Simulation summary

[DFT-HSE06] monoclinic hafnium oxide (P21/c), Hf-site Tc, charge -2, spin 1/2, about C1 symmetry, nucleus: Hf with 7 O at 2.00 to 2.25 Å, 3.28 Å from the atom with the most spin (remark: hardly checked against measurements for such a metal; the isotropic part lacks core polarization): isotropic ¹⁷⁷Hf hyperfine coupling a = 6.20 MHz, axial ¹⁷⁷Hf hyperfine coupling b (A∥ = a + 2b) = 0.26 MHz